With GFN1-xTB (tight binding), we obtain for anatase (TiO2) (biaxially strained by +0.5% in the (110) plane) (remark: doubtful) a me* of 1.05 m₀. Measurements on unstrained TiO2 (anatase, I41/amd) find an electron mass of 1 m_e (single crystal).
With RPBE, we obtain for Cu3Mg2CdSb4 (P-42m) a volume per atom of 26.7 Å³ per atom.
With PBEsol, we obtain for SrCaFeNbO6 (F-43m) (remark: doubtful: the run may have ended in a false, metastable or unconverged electronic or spin state) a density of electronic states g(E) within roughly 0.2 eV on either side of the Fermi level of 0.405 states/eV per atom, an electron spin polarization in an energy window around EF of -16.17 % and a largest atomic spin magnetic moment of 2.867 μB.
With MACE-MPA-0 (machine-learned potential), we obtain for InGaAl2O6 (R3) (-3% uniaxial strain along [11-20]) a volume per atom of 9.9 Å³ per atom.